Calculated properties

Within HSE06 hybrid DFT, a boron-on-silicon substitution adjacent to silicon on the hafnium site in hafnon (hafnium silicate) (charge 0, spin 1/2, about C1 symmetry) (remark: a lower, rearranged state exists) is found to have a net unpaired spin on all boron atoms combined of 0.00 electrons, a net unpaired spin on all hafnium atoms combined of -0.01 electrons, a net unpaired spin on all oxygen atoms combined of 1.01 electrons and a net unpaired spin on all silicon atoms combined of 0.00 electrons.

Within r2SCAN on r2SCAN+rVV10 geometries, 2H-MoTe2 (space group P63/mmc) doped with 1.6×10²¹ cm⁻³ sulfur occupying 6.25% of the tellurium sites (bulk layered crystal, periodic array of neutral dopants, at the undoped r2SCAN+rVV10 lattice, no spin-orbit coupling) (remark: not checked against measurements; the conduction band edge is ill-defined) is found to have a shift of the lowest split CBM level upon doping of -0.051 eV, a spectral weight of the lowest sublevel of the split CBM of 36 %, a shift with doping of the next-to-lowest level of the split conduction band minimum (CBM) of 0.094 eV and a CB-edge spectral weight in the 2nd-lowest split level of 58 %.

polar orthorhombic HfO2 (Pca2₁) with C on 1.56% of anion sites, charge-compensated by vacancies on 1.56% of O sites (stress-free, Hf32CO62 cell, uniform polarization reversal with oxygen crossing the cation planes, through Pbcm) was studied in r2SCAN+rVV10, where its volume per cation site at the transition state equals 32.57 Å³ and its calculated VBM–CBM gap (at the transition state) equals 2.1 eV.

Within DFT (PBEsol), cleavage through a sheet of Bi on Co sites in the (0001) plane of Co (cobalt) (P6_3/mmc, hexagonal) (4.78 Bi per nm² or 1 per 4 primitive cells of the plane, neutral cell, cut between atomic planes 1.98 Å apart) (remark: not checked against measurements) is found to have a change in unrelaxed cleavage energy per Bi atom with respect to the pristine crystal of -1.98 eV, a theoretical cohesive strength for rigid-block separation of 26.5 GPa and a relative change in peak traction with respect to the pure crystal of -26.9 %.

An O atom (bonded to 3 Al at 1.78 to 2.06 Å; 2.2 Å from the defect's centre; 5.4 Å into the amorphous Al2O3 from the other interface) at interstitial H (charge +1; 4.2 Å into the amorphous Al2O3 from the interface) in a stack of amorphous Al2O3 on the (001) surface of bixbyite In2O3 was studied in HSE06 ΔSCF (remark: atoms' shifts narrowly missed their lab check; one small model of the interface; includes a wider rearrangement of the stack; includes this model's interface dipole), where its core-level O 1s binding-energy shift (relative to the mean line inside the bixbyite In2O3 without the defect) equals 1.44 eV.

Within DFT (PBEsol), the band of the N-C stretch of CH2 bonded to C and N (mixed with the rock of CH3 bonded to C; C-C stretch of CH3 bonded to C; one mode per cell) at the reacting site after the step N-Hf(NH2)(NEtMe)2* + NH3 → N-Hf(NH2)2(NEtMe)* + HNEtMe (earlier: Hf(NEtMe)4 binds at N-H and loses NEtMe as HNEtMe, then NH3 replaces the grafted group's NEtMe with NH2, releasing HNEtMe) on β-Si3N4(0001) with NH2 and NH coverages of 6.0 and 6.0 nm⁻² (1.5 nm² cell) (remark: the product may have lower forms) is found to have a d_avg of the bonds involved in the stretching mode of 1.446 Å.

the aqueous oxidation of the Si-Ge bond of SiH(OH)2-GeH3 (a cluster model of SiGe) by H2SO5 (3 further explicit waters, etchant at 1 mol/L, its parts already together, multistep oxidation) was studied in ωB97M-V/C-PCM//B3LYP-D4 (remark: this method missed its lab check; ωB97M-V's barriers for Ge and SiGe are far above those from measured etch rates), where its activation free energy at 25 °C (largest rise from the reactants or any earlier minimum) equals 85.7 kJ mol⁻¹ and its common logarithm of the transition-state theory (TST) rate per bond per second with 1 molar pre-associated etchant at 25 °C equals -2.2.

Within r2SCAN ΔSCF, a Ga atom (neighbours O at 1.86, 1.87, 1.91 and 2.19 Å; H at 1.66 Å; nearest metal Zn at 3.03 Å; 1.66 Å from the defect) at an O vacancy holding one H (charge -1; as H on metal; the missing O was bonded to 2 In and 1 Zn; nearest metals In at 1.8 Å, In at 1.9 Å, Zn at 2.2 Å, Ga at 2.8 Å and Ga at 3.0 Å) in a-InGaZnO4 (remark: not checked against measurements; a learned potential made the glass; the structure isn't a minimum in HSE06; it may ionize in a larger cell; metals trap two of the electrons, and in HSE06 such forms are almost never as stable as charge +1; without the cell's charged background, about 0.2 eV higher per unit of positive charge) is found to have a Ga 2p core-level shift (CLS) from the mean Ga binding energy in the pristine film of -0.08 eV.

6.25 cat% Al-doped polar orthorhombic ZrO2 (Pca21) with charge-compensating vacancies on 1.56% of the oxygen sites and dopants sequentially filling neighboring cation layers perpendicular to the c axis (stress-free, Zr30Al2O63 cell) was studied in r2SCAN+rVV10, where its mean Al charge state from Bader partitioning, positive for electron loss equals 2.58 e, its mean Zr charge state from Bader partitioning, positive for electron loss equals 2.69 e and its mean O charge state from Bader partitioning, positive for electron loss equals -1.36 e.

Within PBE0-D3(BJ)//ωB97X-D3(BJ), the gas-phase dissociative ionization e⁻ + SeH(hmds) → Se(hmds)⁺ + H + 2 e⁻ (hmds: bis(trimethylsilyl)amido) (remark: not checked against measurements; a ground state's spin is unsure) is found to have an Eth (thermochemical, 0 K) of 10.02 eV.

the solution-phase oxidation by ClO⁻ of the Si–Ge linkage in Si(GeH3)3–GeH3 (a cluster mimicking SiGe, with water as solvent) (3 further explicit waters, etchant at 1 mol/L, one-step oxidation) was studied in PBE0-D3(BJ)/SMD//B3LYP-D4 (remark: this method missed its lab check; only the oxidant's O transfer was searched, and its Cl transfer may be much faster; ωB97M-V's barriers for Ge and SiGe are far above those from measured etch rates), where its activation free energy at 25 °C (largest rise from the reactants or any earlier minimum) equals 68.2 kJ mol⁻¹ and its log10 of the pseudo-first-order Eyring rate constant per bond in s⁻¹ at 25 °C and 1 mol/L etchant equals 0.8.

A free-standing 0.74 nm diameter [001] nanowire of Cu3Al (Pmmn) (with the a axis shorter than b, 16 atoms per repeat, as Al4Cu12, 300 K, current along the wire) was studied in PBEsol on rescaled r2SCAN geometries (remark: not checked against measurements), where its ballistic conductance at -0.2 eV relative to the Fermi level equals 4.68 G₀, its ballistic conductance at -0.1 eV relative to the Fermi level equals 4.93 G₀, its ballistic conductance at +0.1 eV relative to the Fermi level equals 6.16 G₀ and its ballistic conductance at +0.2 eV relative to the Fermi level equals 6.34 G₀.